Computed values

| formula | space group | case | theory | remark | ΔE_f [eV] |
|---|---|---|---|---|---|
| Cd2SSe | Pmm2 | neutral Se vacancy (site 1 of 3), 32-atom cell, from the pure elements | PET-OMat-S (machine-learned potential) | - | 2.55 |
| Fe2CoAl4 | I4/mmm | Co(Al)[0] defect, 28-atom cell, from the pure elements | DFT-PBEsol | - | 1.48 |
| BaRuPtO6 | P312 | O(i)[0] defect, 27-atom cell, from the pure elements | DFT-HSE06 | doubtful: it includes the strain energy of another functional's geometry | 0.48 |
| Mg4Au3Ga | P4/mmm | Au(Ga)[0] defect, 32-atom cell, from the pure elements | PET-OMat-S (machine-learned potential) | - | -0.82 |